Calculated properties

According to TASK, a neutral In antisite on the Gd site in perovskite GdInO3 (periodic cell with 40 atoms) has a total spin magnetic moment of the cell of 49 Bohr magnetons and a largest atomic spin magnetic moment of 6.755 Bohr magnetons.